We ran r2SCAN meta-GGA on MgZnO2 (space group P4/mmm) (remark: doubtful: it includes the strain energy of another functional's geometry) and found that its energy relative to the composition-weighted average of MgO and ZnO in their Fm-3m forms is -5.491 meV per atom.